crystal & system & theory & remark & result \\
\hline
hydroxyl-covered (0001) face of alpha-Al2O3 with 15.3 bridged OH groups/nm² & band of the C-C stretch of CH2 bonded to C and Ru (mixed with the umbrella of CH3 bonded to C; scissor of CH2 bonded to C and Ru; the higher in wavenumber of 2 such; one mode per cell) at the reacting site after the step Ru(dmbd)(CO)3 → Ru(dmbd)(CO)2* + CO (dmbd = 2,3-dimethylbutadiene), A_cell = 1.4 nm² & DFT (PBEsol) & such values missed their lab check in r2SCAN+rVV10; the product may have lower forms & harmonic wavenumber 1298 cm-1 \\
isolated slab with 5 metal-atom layers built from bulk Fm-3m ZrO2 in the (111) orientation & with +3% biaxial strain applied, bare faces, no symmetry breaking allowed & r²SCAN+rVV10 & the same calculation in HSE06 missed its lab check; keeps its phase only while its symmetry is held; the k-mesh can miss a band edge & ionisation energy (from the bulk band edge, mean of both faces) 6.93 eV \\
aqueous-phase reaction of HF2⁻ with Si(SiH3)F2-SiH3 (Si cluster model) that breaks the Si-Si bond & 4 extra explicit H2O, [etchant] = 1 M, associative pathway & LC-ωPBE-D3(BJ)/SMD//B3LYP-D4 & this method missed its lab check & Gibbs energy of the product complex relative to the separated reactants (25 °C) -118.5 kJ/mol \\
MgF2 surface with (110) orientation & ligand transfer F* + SnCl4 → Cl* + SnFCl3, which hands Cl to a top Mg atom (originally bonded to 5 F), A = 1.58 nm² per surface cell & rev-vdW-DF2//r²SCAN+rVV10 & not checked against measurements; the product has a lower form & reaction energy (from the separated reactants to the separated products) 1.50 eV; desorption energy of the gaseous product 1.96 eV \\
an extra Ir atom in phosphosilicate glass with one P to eight Si & mean over cells' lowest sites & PBEsol on r²SCAN geometries & not checked against measurements; the glass is a bond-switching model & transition level above valence band (+2/+1) 0.88 eV; transition level above valence band (+1/0) 1.85 eV; transition level above valence band (0/-1) 3.57 eV \\
post-reaction complex in the gas-phase reaction of WCl5 with Si(OSiH3)3 to give WCl4 and SiCl(OSiH3)3 & triplet; second reactant: a molecular model of an E′ centre, which is a threefold Si with an unpaired electron; surface modeled: silica & PBE0-D3(BJ)//ωB97X-D3(BJ) & not checked against measurements; strong spin-orbit coupling is left out & enthalpy at 298 K relative to the separated reactants -271.6 kJ/mol \\
amorphous indium gallium oxide with an atomic In:Ga ratio of 1:2 & O atom (bonded to 2 In and 1 Ga at 1.84 to 2.27 Å), quenched sample no. 7, free of defects & DFT (r2SCAN) & such values missed their lab check; a learned potential made the glass & quadrupole coupling C_Q of ¹⁷O 4.95 MHz; field-gradient asymmetry η 0.56 \\
Ga_Zn-doped Zn2SnO4 (P4122) at 12.5% site fraction, 3.1×10²¹ Ga/cm³ & neutral dopants in a periodic cell, adjacent to 6 O, pure-host r2SCAN lattice, point group 2 at the site & DFT (r2SCAN) & not checked against measurements; another form is close in energy, and other methods may prefer it & mean nearest-neighbor distance of Ga 2.025 Å; shortest nearest-neighbor distance of Ga 1.979 Å; longest nearest-neighbor distance of Ga 2.101 Å; displacement of Ga from the lattice site 0.04 Å; mean nearest-neighbor distance of the replaced atom in the undoped host 2.123 Å; mean linear lattice strain if the cell were freed 0.350 % \\
GeSe (amorphous) & reaction Ge-Ge + CH3OH → Ge-OCH3 + H-Ge of one molecule with one Ge-Ge bond, arithmetic mean across 3 typical bonds & r²SCAN on r²SCAN+rVV10 geometries & the same calculation in r2SCAN+rVV10 missed its lab check on reaction energies; a learned potential made the glass; many such bonds gave no path; at some sites the attacked bond doesn't fully break; at some sites it includes a lasting rearrangement of the glass & reaction energy (from the free gas and the empty glass, negative if favourable) 1.53 eV \\
melt-quenched amorphous InGaZnO4 (quench rate 3 K/ps) & O atom (neighbours Zn at 2.03 Å (which has 3 O), In at 2.15 Å (6 O), In at 2.16 Å (6 O), In at 2.31 Å (6 O); 2.64 Å from the defect) at an O vacancy with one H 2.2 Å away (charge -1; as H on metal; the missing O was bonded to 2 Ga and 1 Zn; the metals nearest to the vacant site are Ga at 1.6 Å, Ga at 1.6 Å, Zn at 2.1 Å, Ga at 3.2 Å and Zn at 3.4 Å) & HSE06 on r²SCAN geometries & such values missed their lab check; a learned potential made the glass; metals trap two of the electrons, and in HSE06 such forms are almost never as stable as charge +1; the sign means little, as η is near 1 & quadrupole coupling C_Q of ¹⁷O 2.09 MHz; field-gradient asymmetry η 0.95 \\
amorphous 1:1:2 indium-gallium-zinc oxide & In atom (with a share of the trapped electrons; neighbours O at 2.10, 2.21, 2.22 and 2.64 Å; nearest metal Zn at 2.60 Å; 1.75 Å from the defect) at an O vacancy with one H 3.1 Å away (charge -1; as H on metal; the missing O was bonded to 2 Ga and 1 Zn; the metals nearest to the vacant site are In at 1.8 Å, Zn at 2.1 Å, Ga at 2.7 Å, In at 3.0 Å and Ga at 3.1 Å) & DFT (r2SCAN) & such values missed their lab check, which had only other elements; a learned potential made the glass; it may ionize in a larger cell; metals trap two of the electrons, and in HSE06 such forms are almost never as stable as charge +1; the sign means little, as η is near 1 & quadrupole coupling C_Q of ¹¹⁵In -306 MHz; field-gradient asymmetry η 0.96 \\
clean GaSb(110) & reaction In(CH3)3(g) → In(CH3)2* + CH3* (dissociative adsorption; In(CH3)2 goes to the Sb atom and CH3 to the Ga atom) at two bonded surface atoms (bare Ga and bare Sb), 1.58 nm² cell & r²SCAN+rVV10 & not checked against measurements & adsorption energy before reaction (negative if bound) -0.71 eV; reaction energy (from the separated reactants to the product) -1.68 eV \\